| formula | space group | case | theory | net Bader charge of one silicon atom located 2.6 Å from the centre of the defect [e] | net Bader charge of one carbon atom located 2.6 Å from the centre of the defect [e] | average Bader charge of 2 C atoms 2.7 Å from the defect center [e] | net Bader charge of one carbon atom located 2.9 Å from the centre of the defect [e] | net Bader charge of one silicon atom located 2.9 Å from the centre of the defect [e] | net Bader charge of one silicon atom located 3.0 Å from the centre of the defect [e] |
|---|---|---|---|---|---|---|---|---|---|
| 4H-SiC | P63mc | Cl on C's site next to Sc on Si's site, 4H polytype, charge -2, on the C site with 4 Si at 1.88 to 1.90 Å and the Si site with 4 C at 1.88 to 1.89 Å | r2SCAN | 2.72 | -2.64 | -2.64 | -2.79 | 1.85 | 1.91 |